Computed values

Calculations on Rb2MnCl5 (space group Cmcm) (double counting: following, kelvin: 600) with PBEsol+DMFT at 600 K yield a magnetic ions' share of the states at the poorer edge of that gap of 43 %.
With PBEsol+DMFT at 600 K, we obtain for monoclinic Mn1 O3 V1 (space group Cc) (double counting: following, kelvin: 600) a magnetic ions' share of the states at the poorer edge of that gap of 82 %.